With PET-OMAD-S (machine-learned potential), we obtain for ordered Cd₀.₇₅Zn₀.₂₅Pt [I4/mmm, tetragonal] a volume of 16.0 Å³ per atom. Calculations on InGaScP₃ [P6₃mc, hexagonal] with r²SCAN+rVV10 yield a formation energy of -0.61 eV per atom.